First-principles data

- Sc2Se2S (Immm): HSE06 hybrid DFT computed Eg 1.23 eV
- orthorhombic MnFe2 (Cmcm): r2SCAN meta-GGA (remark: doubtful: a missing or small moment may come from starting with too little spin, or none) formation energy 0.56 eV per atom
- triclinic BaSrB2Se5 (P1): DFT (PBEsol) εs 9.0
- orthorhombic Na2Al2Po3Te (Fmm2): vdW-DF-C09 mixing enthalpy with respect to I4/mcm NaAlPo2 and I4/mcm NaAlTe2 2.498 meV atom⁻¹
- trigonal ZrSnS3Te (P3m1): SCAN+rVV10 V/N 25.3 Å³ per atom
- tetragonal CaTiNbIr2 (I-4m2): DFT (PBEsol) N(E) within ~0.2 eV of EF 0.609 states/eV per atom, G_Hill 47.37 GPa, Young's modulus (Voigt–Reuss–Hill average) 128.7 GPa, elastic modulus C11 203.1 GPa, elastic modulus C12 124.8 GPa, elastic modulus C13 119.8 GPa
- hexagonal Cd2ZnS3 (P6_3mc): r²SCAN+rVV10 computed Eg 1.73 eV
- tetragonal TiSi3C4 (P-4m2): GLLB-SC harmonic average of the effective mass of holes over crystal directions 0.659 m0
- ScIn3GaN5 (R3m), -2.25% biaxial strain in the (0001) plane: r2SCAN meta-GGA (remark: without LO-TO splitting) highest phonon wavenumber at q = 0 (without LO–TO splitting) 709 cm^-1
- tetragonal Cd3S2Se (P-4m2): DFT (PBEsol) V/N 25.8 Å³ per atom
- triclinic CaMgTl2BrCl5 (P1), at a pressure of 4 GPa: r2SCAN meta-GGA (remark: without LO-TO splitting) highest phonon wavenumber at q = 0 (without LO–TO splitting) 344 cm^-1
- rhombohedral Ag8SF6 (R-3), (10-10) in-plane biaxial strain of +1%: DFT (PBEsol) (remark: without LO-TO splitting) highest phonon wavenumber at q = 0 (without LO–TO splitting) 368 cm^-1
- CaMgLa2 (Fm-3m): r²SCAN+SOC V/N 35.0 Å³ per atom
- trigonal CsIrSe2 (P-3m1), lattice fixed to that of CsIrS2: r2SCAN meta-GGA average nearest-neighbour interatomic distance 2.693 angstrom, average of the 3 shortest interatomic distances from the Se site 2.475 angstrom
- rhombohedral LiFeF6 (R-3), +5.4% [0001]/[11-20] shear strain: r2SCAN meta-GGA net spin moment 0.38 Bohr magnetons per atom
- TiPd5 (Cmmm): DFT (PBEsol) N(E) within ~0.2 eV of EF 0.579 states/eV per atom, G_Hill 78.35 GPa, Young's modulus (Voigt–Reuss–Hill average) 208.3 GPa, isotropic Poisson ratio (VRH) 0.329, aggregate compressional wave velocity VP 5.273 km s⁻¹, transverse elastic wave velocity in the polycrystal 2.661 km s⁻¹